Computed values

Task: estimate the DFT (r2SCAN) result for LiF (Fm-3m) (in tension along [111], other stresses relaxed).
Answer: separation of the lithium–fluorine neighbours most extended by the load at 0% applied tensile strain 1.995 Å, separation of the lithium–fluorine neighbours most extended by the load at 1% applied tensile strain 1.999 Å, separation of the lithium–fluorine neighbours most extended by the load at 2.5% applied tensile strain 2.006 Å, separation of the lithium–fluorine neighbours most extended by the load at 5% applied tensile strain 2.020 Å, separation of the lithium–fluorine neighbours most extended by the load at 7.5% applied tensile strain 2.034 Å and separation of the lithium–fluorine neighbours most extended by the load at 10% applied tensile strain 2.050 Å